formula; symmetry; case; method; remark; result
ZrGeTe4; Cmc21; -; rev-vdW-DF2; -; hole mass (harmonic mean over directions) 0.382 m_e
Er4Ni2B5; Pmm2; -; PBE; 4f levels left out; calculated gap between filled and empty bands at the mesh's k-points, which can be wider than the band gap (0 if under 0.1 eV) 0.00 eV
CdF2; -; 2D sheet, strained +2% along both in-plane axes; WC; -; calculated band gap 3.8 eV
B3P2As; I-4m2; +0.5% axial strain in the [100] direction; r2SCAN; -; "hole mass (harmonic mean over directions) 0.254 m_e; energy relative to the unstrained cell 0.329 meV/atom; uniaxial stress, positive in tension 1.849 GPa"
V6GaSn; Pm-3; FM ordering; PW91; -; net magnetic moment 0.2 μB/atom
IrIn2; Fddd; -1.6% biaxial strain in the (010) plane; PBE; -; volume 20 Å³/atom
Hf6CoNi3Si6; Cm; -; SCAN; doubtful: it includes the strain energy of another functional's geometry; formation energy -0.9 eV/atom
WZrS3Se; P3m1; under biaxial strain of +2.4% in the (0001) plane; PBE+D3(BJ); -; "energy relative to the unstrained cell 15.14 meV/atom; mean in-plane stress, positive in tension 4.939 GPa"